Computed values

Crystal, Case, Theory, Remark, Result
amorphous SiO₂ bearing 4.1 silicon-bound CH₃ groups per square nanometer, "surface Si atom (bonded to 3 O, and to O of the adsorbate; 1.1 Å below the adsorbate-free surface's top heavy atom) beside reacted acetylacetone (enol) (turned into C6H11O2 (with CH3 from the slab, on Si)), areal coverage of 0.69 per square nanometer", HSE06 ΔSCF on r2SCAN+rVV10 geometries, "its lab check passed, but had no case like this; one small patch, and a learned potential made the glass; other products may be lower", "EB(Si 2p3/2) (adsorbate-free surface E_vac = 0, calibrated to one experimental line) 107.98 eV; Si 2p3/2 binding energy shift relative to the substrate peak -0.12 eV"
"dissociative (e,2e) reaction of gas-phase InCl₃(PH₃) leading to neutral InCl₂(PH₃) and the Cl⁺ ion", -, B2GP-PLYP-D3(BJ)//ωB97X-D3(BJ), not checked against measurements, thermodynamic energy threshold E_thr at 0 K 16.78 eV
the reaction AlH2(acac)* → AlH2* + acac* on Al/Ni-terminated NiAl(110), acac: acetylacetonate, harmonic transition-state theory on r2SCAN+rVV10//rev-vdW-DF2, the same calculation in rev-vdW-DF2 missed its lab check on barriers, "log10 k_fwd (s⁻¹) at 200 °C -4.7; log10 k_fwd (s⁻¹) at 300 °C -1.6; log10 k_fwd (s⁻¹) at 400 °C 0.5; common logarithm of the rate constant of the back reaction in s⁻¹ per site, at 300 °C and unit coverages 8.4; log10 of the reactive uptake coefficient per gas-surface collision at T = 300 °C 0.0"
clean (101̄0) surface of AlN, "Cl atom (in Cl3Si; bonded to Si; one of 2 alike) of reacted SiCl4 (split into Cl3Si (on Al and N) and Cl (on Al)), areal coverage of 1.08 per square nanometer", PBEsol ΔSCF on r2SCAN+rVV10 geometries, "its lab check passed, but had no case like this; other products may be lower", "EB(Cl 2p3/2) (adsorbate-free surface E_vac = 0, calibrated to one experimental line) 204.89 eV"
*CH₃NCH₂ → *CH₃NCH + *H on the N/Ti-terminated TiN(100) facet, -, optB88-vdW//rev-vdW-DF2, the same calculation in rev-vdW-DF2 missed its lab check, "intrinsic activation energy of the surface step, from the adsorbed reactant 1.19 eV; transition-state energy referenced to the vapour-phase reactant 0.06 eV"
elementary step CH₃C(C)C(C)CH₂* → CH₂C(C)C(C)CH₂* + H* on O-covered Ru(0001) with 3.9 preadsorbed O atoms per nm², slab area 1.02 × 10⁻¹⁴ cm² per cell, RPBE//rev-vdW-DF2, "not checked against measurements; the layer rearranges into a higher form than its reference, and a lower one may exist", "surface reaction energy ΔE, each adsorbate in its own cell 0.56 eV"
amorphous InGaZnO₄ (quenching rate = 3 K/ps) containing one interstitial O₂ molecule, "at a void-edge site hosting molecular O₂ (S = 1) at q = 0, neither O coordinated to a metal, EF = EC, O₂ gas reference", HSE06, "a learned potential made the glass; not checked against measurements, and a related check on crystals missed; without dispersion; one site in one model", charged-state formation energy (q = 0) 0.90 eV; charged-state formation energy (q = -1) 0.30 eV; charged-state formation energy (q = -2) -0.05 eV
amorphous In-Ga-Zn oxide (In:Ga:Zn = 5:1:6), "Zn atom (bonded to 4 O at 1.96 to 2.10 Å), defect-free, quenched sample 4", r2SCAN, such values missed their lab check; a learned potential made the glass, C_Q (e²qQ/h) of ⁶⁷Zn 16.6 MHz; EFG asymmetry parameter η 0.60
"GaN (wurtzite), Y content 33.3% of cation sites", "(0001) film, εxx = εyy = 0%, single SQS cell (Ga₃₂Y₁₆N₄₈), single ferroelectric domain", r2SCAN+rVV10, not checked against measurements, "piezoelectric coefficient e33 1.88 C m⁻²; piezoelectric coefficient e31 -0.71 C m⁻²; piezoelectric coefficient e15 -0.39 C m⁻²; clamped-film piezoelectric coefficient e31,f -1.74 C m⁻²"
"hydroxylated monoclinic HfO2(001), with 7.6 bridging OH per nm²", "Cl atom (in Cl3Hf; bonded to Hf, and to Hf of the surface; accepting an H bond from O) of the adsorbed product of the step O-H* + HfCl4 → O-HfCl3* + HCl, coverage 0.95 per nm²", PBEsol ΔSCF on r2SCAN+rVV10 geometries, "its lab check passed, but had no case like this; the product may have lower forms", "EB(Cl 2p3/2) (adsorbate-free surface E_vac = 0, calibrated to one experimental line) 204.17 eV"
adsorbed NH₃ on Si(111):Cl with every surface Si site bearing one Cl, "molecular adsorption, coverage 0.87 nm⁻²", rev-vdW-DF2//r2SCAN+rVV10, not checked against measurements, E_ads (negative for stable adsorption) -0.12 eV
the second transition state in the aqueous cleavage of the Si-Ge bond of SiH(GeH3)F-GeH3 (a cluster model of SiGe) by OH⁻, "3 further explicit waters, etchant at 1 mol/L, associative path; at this point: Si-Ge breaks", ωB97M-V/SMD//B3LYP-D4, -, Si-Ge WBO (bond to leaving group) 0.33; partial charge on the central Si from IAO population analysis 1.20 e; IAO atomic charge on the departing Ge atom -0.27 e